* zinc-blende GaP (space group F$\bar{4}$3m, No. 216), Cr hopping between interstitial positions, path: the lowest for long-range travel, charge +1: GGA-PBEsol (remark: not checked against measurements) activation barrier for hopping 0.78 eV, migration volume (positive if pressure raises the barrier) 6.0 Å³, ∂E$_{m}$/∂ε$_{biax}$ in the (001) plane, tensile strain positive -35 meV/%, lowest (signed) strain coefficient of the migration energy among orientations, under uniaxial tension along [110] -28 meV/%, maximum strain derivative of the migration barrier over orientations, uniaxial stress along [110] (tensile strain positive) -6 meV/%
* ZnS (space group P6$_{3}$mc, No. 186), B4 structure, tensile axis ∥ [10$\bar{1}$0], uniaxial stress state: r²SCAN volume change at 15% tensile strain 7.0 %, volume change at 15.4% tensile strain 7.4 %, volume change at 15.8% tensile strain 7.6 %, volume change at 17.5% tensile strain 9.1 %, volume change at 20% tensile strain 14.2 %
* (OH + H)/Si(100)-(2×1) (one pair per dimer, all OH on one side of the row), C atom (bonded to 3 H and B; one of 3 alike) of intact adsorbed BMe3, adsorbed at a surface density of 0.85 × 10¹⁴ per cm²: HSE06 ΔSCF on r2SCAN+rVV10 geometries (remark: its lab check passed, but had no case like this; the surface is metastable, as it has a lower form) binding energy E$_{b}$ of the carbon 1s level with respect to the vacuum level of the surface without adsorbates (calibrated to one measured line) 287.58 eV
* Pt (space group Fm$\bar{3}$m, No. 225), bound vacancy–bromine pair, Br at a site neighboring 12 Pt: r2SCAN+rVV10 on rescaled r2SCAN geometries (remark: not checked against measurements; run without spin, though r2SCAN would give the crystal moments; the small cell strains the interstitial, raising its energy) ZPE-uncorrected E$_{bind}$(Br_i–vacancy) with attraction taken as positive 4.78 eV, trapping energy of interstitial bromine at the vacancy (positive if trapping is favourable, including r2SCAN zero-point energy) 4.81 eV